First-principles data

r²SCAN+rVV10 gives Al(NEt2)3 adsorbed on α-cristobalite SiO2(101) with 4.9 single silanols per nm² (adsorbed as the whole molecule, 0.61 per square nanometre) (remark: at best metastable, as a reacted form is lower in r2SCAN+rVV10) a shortest bond from adsorbate Al to surface O of 1.97 Å, a min. d(H···N), H-bond with surface O-H as the donor of 1.55 Å, a largest change in aluminum-nitrogen bond length on adsorption of 0.075 Å, a largest change in carbon-nitrogen bond length on adsorption of 0.025 Å and a largest change in carbon-hydrogen bond length on adsorption of -0.010 Å.